Simulation summary

LaF3 (0001) surface, top La atom (originally bonded to 9 F) carrying 3 acac (the surface has 3 F fewer), surface unit cell of 1.33 nm²; r2SCAN+rVV10 (remark: a state may be metastable); atoms-in-molecules (AIM) Bader charge of La 2.40 e; total Bader charge of the ligands -2.22 e; Δz of the La atom (positive outward) 0.18 angstrom; shortest lanthanum–surface bond length 2.44 angstrom; number of bonds still linking the La atom to the surface 7
4H-SiC (P63mc), La-on-Si substitution (La_{Si}), site 2a, first coordination shell 4 × C, average site–C distance 1.88 Å; r²SCAN (remark: this charge state isn't settled); net atomic charge of La from Bader analysis, defect charge state +1 1.67 e
ordered In0.75Al0.25As (P-43m), La-on-Al substitution (La_{Al}), alloy with an ordered atomic arrangement; r2SCAN+rVV10; net atomic charge of La from Bader analysis, defect charge state 0 1.68 e
La_Ti defect in an MIM stack of orthorhombic Hf0.5Zr0.5O2 between TiN(111) electrodes with an excess of 5.6 O/nm², at interface 1, in the electrode monolayer next to the oxide, with 3 N–defect and 3 O–defect bonds, 6.3×10¹³ cm⁻²; HSE (remark: one site in one model; run without spin); atoms-in-molecules (AIM) net charge on the lanthanum atom 1.44 e
BiSbTe3 (P2/m), La on Bi's site, an ordered alloy; r2SCAN+rVV10; net atomic charge of La from Bader analysis, defect charge state 0 1.70 e
bare (0001) surface of hexagonal La2O3, top La atom (originally bonded to 6 O) carrying 1 HCOO (the surface has 1 H on its O atoms), surface unit cell of 1.20 nm²; r2SCAN+rVV10; atoms-in-molecules (AIM) Bader charge of La 2.11 e; total Bader charge of the ligands -0.83 e; Δz of the La atom (positive outward) 0.07 angstrom; shortest lanthanum–surface bond length 2.32 angstrom; number of bonds still linking the La atom to the surface 6
wurtzite CdS (P63mc), La on Cd's site; r2SCAN+rVV10; net atomic charge of La from Bader analysis, defect charge state +1 1.93 e
t-HfO2, La-on-Hf substitution (La_{Hf}); r²SCAN (remark: this charge state isn't settled); net atomic charge of La from Bader analysis, defect charge state +1 2.17 e; net atomic charge of La from Bader analysis, defect charge state -1 2.13 e; net atomic charge of La from Bader analysis, defect charge state -2 2.06 e
rhombohedral LiNbO3 (R3c), La-on-Nb substitution (La_{Nb}); r²SCAN; net atomic charge of La from Bader analysis, defect charge state +4 2.21 e; net atomic charge of La from Bader analysis, defect charge state +2 2.20 e; net atomic charge of La from Bader analysis, defect charge state -2 2.14 e
AlN (aluminum nitride), La-on-Al substitution (La_{Al}); r²SCAN; net atomic charge of La from Bader analysis, defect charge state 0 1.80 e
anatase TiO2 (I41/amd), La on Ti's site; r²SCAN; net atomic charge of La from Bader analysis, defect charge state +3 2.21 e; net atomic charge of La from Bader analysis, defect charge state -1 2.13 e
Al7BN8 (Cm), La-on-B substitution (La_{B}), alloy with an ordered atomic arrangement; r²SCAN (remark: this charge state isn't settled; may be far off, from a poor partition); net atomic charge of La from Bader analysis, defect charge state -2 1.81 e
bixbyite In2O3 (Ia-3), La-on-In substitution (La_{In}), Wyckoff position 24d, coordinated by 6 O at an average distance of 2.19 Å; r²SCAN; net atomic charge of La from Bader analysis, defect charge state +2 2.10 e; net atomic charge of La from Bader analysis, defect charge state 0 2.13 e
La substituting for Ti in a TiN(001)/monoclinic HfO2(010)/TiN(001) stack, at interface 1, 1.0 Å away from the last atomic plane of the electrode, bonded to 5×N and 1×O, 9.4×10¹³ cm⁻²; HSE (remark: one site in one model); atoms-in-molecules (AIM) net charge on the lanthanum atom 1.99 e
LaCl3 (10-10) surface, top La atom (originally bonded to 8 Cl) carrying 2 CH3 (the surface has 2 Cl fewer), surface unit cell of 1.96 nm²; r2SCAN+rVV10; atoms-in-molecules (AIM) Bader charge of La 2.10 e; total Bader charge of the ligands -1.23 e; Δz of the La atom (positive outward) -0.05 angstrom; shortest lanthanum–surface bond length 2.90 angstrom; number of bonds still linking the La atom to the surface 6
La_Mo defect in an MIM stack of amorphous Al2O3 between Mo(110) electrodes with an excess of 6.2 O/nm², at interface 1, in the electrode monolayer next to the oxide, with 6 Mo–defect and 3 O–defect bonds, 8.9×10¹³ cm⁻²; LAK (remark: one site in one model); atoms-in-molecules (AIM) net charge on the lanthanum atom 1.55 e
ordered Sc0.125Al0.875N (Cm), La-on-Al substitution (La_{Al}), ordered alloy, Wyckoff position 2a, coordinated by 4 N at an average distance of 1.91 Å; r²SCAN; net atomic charge of La from Bader analysis, defect charge state 0 1.81 e; net atomic charge of La from Bader analysis, defect charge state -1 1.64 e
rhombohedral YOF (R-3m), La on Y's site; r²SCAN (remark: this charge state isn't settled; may be far off, from a poor partition); net atomic charge of La from Bader analysis, defect charge state +3 2.24 e; net atomic charge of La from Bader analysis, defect charge state 0 2.20 e; net atomic charge of La from Bader analysis, defect charge state -1 1.94 e; net atomic charge of La from Bader analysis, defect charge state -2 1.65 e